Calculated properties

Formula; System; Theory; Remark; Forward barrier Ea,fwd, referenced to the adsorbed reactant [eV]; ETS relative to the gas-phase reactant [eV]
reaction Ni(acac)2* → Ni(CH3C(O)CHC(CH2)O)(acac)* + H* on Ni/Si-terminated NiSi(111) precovered with 7.8 Ni per nm²; 1.54 nm² cell, acac: acetylacetonate; r2SCAN+rVV10//rev-vdW-DF2; the same calculation in rev-vdW-DF2 missed its lab check on clean surfaces' barriers; 1.03; -2.33